We ran SOGGA11-X on MgHg4S5 [P3m1] (P3m1-ordered, unlike-pair fraction 10%) (remark: doubtful: it includes the strain energy of another functional's geometry) and found that its energy relative to the P3m1 ordering with 20% unlike pairs is -0.092 meV atom⁻¹. We ran PET-OMAD-S (machine-learned potential) on HfWSi2C4 [P3m1] (P3m1-ordered, unlike-pair fraction 10%) and found that its energy relative to the P3m1 ordering with 20% unlike pairs is 2.810 meV atom⁻¹. We ran GGA-PBEsol on Hf2ZrSiC4 [P3m1] (P3m1-ordered, unlike-pair fraction 40%) and found that its energy relative to the P3m1 ordering with 20% unlike pairs is 1.607 meV atom⁻¹. When CdMg2ZnS4 [P3m1] (P3m1 order with 10% unlike pairs) is calculated with r²SCAN, the energy relative to the P3m1 ordering with 20% unlike pairs is 1.020 meV atom⁻¹. When ZrNb2Si2C5 [P3m1] (P3m1-ordered, unlike-pair fraction 10%) is calculated with BEEF-vdW (remark: doubtful: it includes the strain energy of another functional's geometry), the energy relative to the P3m1 ordering with 20% unlike pairs is 0.570 meV atom⁻¹. We ran PET-MAD-S 1.6+D3(BJ) (machine-learned potential) on In2Ga3Al3As8 [P3m1] (P3m1-ordered, unlike-pair fraction 30%) and found that its energy relative to the P3m1 ordering with 20% unlike pairs is -1.483 meV atom⁻¹. We ran PET-OMat-S (machine-learned potential) on MgCdHg2Se4 [P3m1] (P3m1-ordered, unlike-pair fraction 10%) and found that its energy relative to the P3m1 ordering with 20% unlike pairs is -0.879 meV atom⁻¹. When MgCd2HgTe4 [P3m1] (P3m1-ordered, unlike-pair fraction 10%) is calculated with HSE, the energy relative to the P3m1 ordering with 20% unlike pairs is -0.792 meV atom⁻¹. When Ta2TiSi2C5 [P3m1] (P3m1 order with 30% unlike pairs) is calculated with HSE (remark: doubtful: it includes the strain energy of another functional's geometry), the energy relative to the P3m1 ordering with 20% unlike pairs is 18.32 meV atom⁻¹. We ran r²SCAN on Ga4NP2As [P3m1] (P3m1-ordered, unlike-pair fraction 40%) and found that its energy relative to the P3m1 ordering with 20% unlike pairs is -1.367 meV atom⁻¹. When W2MoSiC4 [P3m1] (P3m1-ordered, unlike-pair fraction 30%) is calculated with HSE (remark: doubtful: it includes the strain energy of another functional's geometry), the energy relative to the P3m1 ordering with 20% unlike pairs is 2.753 meV atom⁻¹. We ran CAM-B3LYP on Y2H2BrI3 [P-3m1] (P-3m1-ordered, unlike-pair fraction 20%) (remark: doubtful: it includes the strain energy of another functional's geometry) and found that its energy relative to the P3m1 ordering with 20% unlike pairs is 0.068 meV atom⁻¹.